Simulation summary

| formula | space group | method | remark | energy relative to the P4mm ordering [meV per atom] |
|---|---|---|---|---|
| Pb₃SnO₄ | Imma | rev-vdW-DF2 | - | -7.302 |
| ordered Sc₀.₂₅Ga₀.₅Al₀.₂₅N | Cm | r2SCAN | doubtful: it includes the strain energy of another functional's geometry | -15.26 |